| Compound | Space group | System | Theory | Remark | Result |
|---|---|---|---|---|---|
| amorphous 10:1:1 indium-gallium-zinc oxide | - | O atom (bonded to 2 In and 2 Zn; 3.33 Å from the defect) at an O vacancy holding one H (charge +1; as H on metal; the missing O was bonded to 4 In; nearest metals In at 2.1 Å, In at 2.1 Å, In at 2.5 Å, In at 2.9 Å and Zn at 3.7 Å) | LAK on r2SCAN geometries | such values missed their lab check; a learned potential made the glass | ¹⁷O quadrupole coupling constant (C_Q) 1.67 MHz |
| amorphous SiO2 with an OH coverage of 4.1 nm⁻² | - | etch step (*O)2Si(OH)2 + HF(g) → (*O)SiF(OH)2 + *OH (HF breaking the Si-O back bond), 1.45 nm² cell, Si site starting with 1.60, 1.63, 1.64 and 1.64 Å bonds to O | ωB97M-V//r2SCAN+rVV10 with a CCSD(T) cluster correction | not checked against measurements; one patch of a glass that a learned potential made; one site of one small amorphous model; the surface is metastable, as it has a lower form | adsorption energy of the reactant in the initial state, negative when bound -0.68 eV; reaction energy from the separated reactants to the product -0.49 eV |
| amorphous 1:4:1 indium-gallium-zinc oxide | - | O atom (bonded to 2 Ga and 1 Zn at 1.83 to 1.96 Å), defect-free quenched configuration #4 | r2SCAN | such values missed their lab check; a learned potential made the glass | ¹⁷O quadrupole coupling constant (C_Q) 4.23 MHz; quadrupole asymmetry parameter η 0.86 |
| molybdenum interstitial in amorphous Y2Si2O7 | - | in the +5 charge state, mean over the most stable site of each cell | r2SCAN | this method missed its lab check; a learned potential made the glass | minimum interatomic distance to Mo 1.81 Å |
| H diffusion along the Σ11 (113)[1-10] symmetric tilt grain boundary in fcc Ag | - | - | RPBE | the same calculation in r2SCAN missed its lab check | activation energy for diffusion along [1-10] (including any defect formation energy) 0.09 eV; activation energy for diffusion along [33-2] (including any defect formation energy) 0.14 eV; activation energy difference relative to bulk diffusion, along the easiest direction -0.05 eV; activation energy in the easiest direction minus the bulk value, plus the segregation energy -0.12 eV |
| cubic Ge | No. 227 | Ge-site Ga impurity at the 90-degree Shockley partial dislocation, Burgers vector 1/6⟨112⟩, line along ⟨110⟩, glide plane (111), core structure: glide set, with the single-period reconstruction, one defect per 16.1 Å of line | HSE06 on r2SCAN geometries | the same calculation in r2SCAN missed its lab check in Si; an electronic state is unsure | dislocation binding energy for a Fermi level 0.04 eV above the valence band maximum, positive if attractive 0.25 eV; dislocation binding energy for a Fermi level 0.61 eV above the valence band maximum, positive if attractive 0.25 eV |
| amorphous indium zinc oxide with an atomic In:Zn ratio of 5:1 | - | In atom (bonded to 5 O; 3.47 Å from the defect) at an O vacancy (charge 0; the missing O was bonded to 3 In and 1 Zn; nearest metals In at 2.0 Å, In at 2.2 Å, In at 2.5 Å, Zn at 3.3 Å and In at 3.5 Å) | r2SCAN | such values missed their lab check, which had only other elements; a learned potential made the glass; it may ionize in a larger cell | ¹¹⁵In nuclear quadrupole coupling constant (C_Q) 281 MHz; quadrupole asymmetry parameter η 0.79 |
| normal Si-Si linkage near the interface of Si-lattice-matched strained Si0.75Ge0.25(001) with SiO2 | - | 1.5 Å into the Si0.75Ge0.25 from interface 1, total charge 0, reaction: Si-Si + H2 → Si-H + H-Si | RPBE | one path at one site in one model; not checked against measurements | formation energy of the initial state from the neutral site and gas-phase H2 1.42 eV; energy at the top of the minimum-energy path relative to the unreacted neutral site and isolated H2 2.43 eV; final-state energy on the reaction path, measured from the unreacted neutral site and isolated H2 1.14 eV |
| orthorhombic MoN | No. 62 | chlorine trapped by the nitrogen vacancy, Cl coordination: 6 Mo + 7 N, vacancy E_f included, Cl ref.: HCl with H2 evolved, N ref.: pure element | RPBE on rescaled r2SCAN geometries | not checked against measurements; the defect's cell may have distorted, which slightly raises its energy | dissolution energy neglecting zero-point vibrations 4.72 eV; impurity solution energy after r2SCAN zero-point correction 4.75 eV |
| Ni(CH2CHCH2)2 adsorbed on Si-terminated NiSi2(111) precovered with 15.6 Ni per nm² | - | slab cell with a surface area of 1.15 nm² | r2SCAN+rVV10//rev-vdW-DF2 | the same calculation in rev-vdW-DF2 missed its lab check on clean surfaces; an adsorbed state may be short-lived; it binds differently on the clean surface | adsorption energy penalty vs. the clean surface (positive = weaker binding) 0.39 eV |
| uncovered (110) face of tantalum | - | surface Ta atom (bonded to H and 10 Ta, and to Si of the adsorbate; 0.1 Å above the adsorbate-free surface's top heavy atom; Ta-Ta 2.75 to 3.60 Å, Ta-adsorbate Si 2.50 Å) beside reacted SiH3(NiPr2) (split into C6H14NSi (on Ta) and 3 × H (on Ta)), areal coverage of 0.81 per square nanometer | r2SCAN ΔSCF on r2SCAN+rVV10 geometries | its lab check passed, but had no case like this; other products may be lower | Ta 4f7/2 BE (vs. E_F, one-point calibration to experiment) 21.85 eV; E_B(Ta 4f7/2) − E_B(substrate Ta 4f7/2) 0.28 eV; Ta 4f7/2 BE shift from the substrate line (initial-state part only) 0.29 eV; relaxation contribution to the Ta 4f7/2 chemical shift with respect to the substrate peak -0.01 eV |
| isolated Nb adatom on Os(0001) | - | - | transition-state theory on PBEsol with r2SCAN+rVV10's prefactor | the same calculation in r2SCAN+rVV10 missed its lab check on barriers | hop frequency per pathway in the easiest direction at 25 °C 3100 s⁻¹; hop frequency per pathway in the easiest direction at 100 °C 190000 s⁻¹; hop frequency per pathway in the easiest direction at 250 °C 2.2e+07 s⁻¹; hop frequency per pathway in the easiest direction at 400 °C 3e+08 s⁻¹ |